tungstenite (tungsten disulphide) in No. 194, N incorporated on the S sublattice adjacent to a S vacancy, 2H polytype, at the measured lattice, charge -1 / r2SCAN meta-GGA (remark: such values missed their lab check, which had only other elements) / initial-state W 4f binding-energy shift from the perfect crystal (one atom 1.6 Å from the defect's centre) -0.47 eV / initial-state S 2p binding-energy shift from the perfect crystal (mean over 2 atoms 2.6 Å from the defect's centre) -0.52 eV / initial-state W 4f binding-energy shift from the perfect crystal (one atom 2.7 Å from the defect's centre, the lower in value of 2 sorts there) -0.51 eV / initial-state W 4f binding-energy shift from the perfect crystal (one atom 2.7 Å from the defect's centre, the higher in value of 2 sorts there) -0.43 eV / initial-state S 2p binding-energy shift from the perfect crystal (one atom 3.3 Å from the defect's centre) -0.59 eV / initial-state S 2p binding-energy shift from the perfect crystal (one atom 3.4 Å from the defect's centre) -0.47 eV